Calculated properties

Al₂Nb₂Ti₃C₃ [#160], neutral C vacancy (V_C) (site 2 of 3), 40-atom supercell, referenced to the pure elements / DFT (r2SCAN) / E_f: 2.6 eV
PdNi₅Si₃ [#38] / DFT (r2SCAN) (remark: doubtful: the cell and its end members may not have kept one structure) / energy of mixing ΔE_mix (reference states: Pd₂Si and Ni₂Si, both in space group P6̄2m): 52.33 meV atom⁻¹
ordered Hg₀.₃₇₅Zn₀.₆₂₅S [#6], neutral S vacancy (V_S) (site 2 of 8), 32-atom supercell, referenced to the pure elements / DFT (PBEsol) / E_f: 1.2 eV
InCu₃ [#194] / TPSS (remark: doubtful: it includes the strain energy of another functional's geometry) / ΔH_f: 0.0 eV atom⁻¹
4H-GeC / AM05 / calculated maximum bandgap in the neighbourhood of the Fermi energy: 2.116 eV / calculated gap between the highest occupied and lowest unoccupied levels: 2.116 eV
FeCuI₄ [#5], Co atom occupying a Fe lattice site (Co_Fe), 1 of 6 replaced / DFT (r2SCAN) / net μ_spin per cell: 1 Bohr magnetons / largest on-site spin moment: 3.712 Bohr magnetons
AlY [Pm-3m], (110) surface, 12.6 Å film / DFT (PBEsol) / E_surf: 1.3 J/m²
Ti3Ir2Pd [P4/mmm], (101) surface, 11.1 Å film / DFT (LDA) (remark: doubtful: it includes the strain energy of another functional's geometry) / E_surf: 2.9 J/m²
Cu₃Pt₅ [#166], neutral Cu vacancy (V_Cu), 32-atom simulation cell / HISS / density of electronic states g(E) within roughly 0.4 eV on either side of the Fermi level: 0.429 states/eV per atom
Hf2Ni9Al [P4/mmm], neutral Al vacancy, 48-atom cell / DFT (r2SCAN) / average outward displacement of the defect's nearest neighbors: -0.051 Å / greatest distance moved by any host atom: 0.074 Å
InSiTe₃ [#12], 2D sheet, 1 monolayer / HISS / calculated energy gap: 1.7 eV
AlV₃Nb₂ [#194] / DFT (PBEsol) / density of electronic states g(E) within roughly 0.4 eV on either side of the Fermi level: 1.050 states/eV per atom
GaCoMn [#107] / DFT (PBEsol) / density of electronic states g(E) within roughly 0.2 eV on either side of the Fermi level: 0.990 states/eV per atom / ⟨v_F⟩: 2.296 10⁵ m/s / spin polarization near the Fermi level: -47.78 % / Hill shear modulus: 42.25 GPa / VRH Young's modulus: 112.4 GPa / stiffness matrix element C11: 108.9 GPa
Pt₄BaSi₄ [#87] / HSEsol / density of electronic states g(E) within roughly 0.2 eV on either side of the Fermi level: 0.152 states/eV per atom
ZnMg₁₁Ba [#12], neutral Mg self-interstitial (Mgᵢ), 52-atom simulation cell / MS-B86bl / density of electronic states g(E) within roughly 0.4 eV on either side of the Fermi level: 0.422 states/eV per atom
Bi₃Ba₂Li₈Sb [#6] / DFT (PBEsol) / calculated density: 5.140 g/cm^3 / average nearest-neighbour interatomic distance: 2.918 Å / a-axis length: 8.309 Å / b-axis length: 4.799 Å / lattice parameter c: 9.171 Å / β (conventional cell): 107.6 degrees
NiIr₃Si₂ [#115], neutral antisite Ir on the Si sublattice (Ir_Si), 24-atom supercell, referenced to the pure elements / DFT (LDA) (remark: doubtful: it includes the strain energy of another functional's geometry) / E_f: 3.8 eV
Ga₆Ge₅ [#167], neutral antisite Ge on the Ga sublattice (Ge_Ga), Ga-rich environment, 44 atoms per supercell / PET-OMAD-S (machine-learned potential) / E_f: 0.2 eV
TaWMoSi6 [I4mm] / PET-MAD-S 1.6 (machine-learned potential) / mean atomic volume: 14 Å³/atom
GeAs₂Te₄ [#166], Cl atom occupying a Te lattice site (Cl_Te) (6-fold site), 1 of 16 replaced / rVV10 / ΔE_sub: -0.8 eV
GaInAg₂O₄ [#164], Se atom occupying an O lattice site (Se_O) (next to 1 Ag and 3 Ga), 1 of 16 replaced / DFT (r2SCAN) / calculated maximum bandgap in the neighbourhood of the Fermi energy: 0.817 eV / calculated gap between the highest occupied and lowest unoccupied levels: 0.817 eV
Cd₂Pb₃S₅ [#12], In atom occupying a Pb lattice site (In_Pb) (site 1 of 2), 1 of 9 replaced / hybrid DFT (HSE06) (remark: doubtful: it includes the strain energy of another functional's geometry) / ΔE_sub: 0.6 eV
InSc₅YN₇ [#8], neutral interstitial Li atom (Liᵢ), 28-atom simulation cell / DFT (r2SCAN) / greatest distance moved by any host atom: 0.298 Å
WO2Cl2 [Cc], sheet, 2 layers / MGGAC / ionization potential (IP): 8.7 eV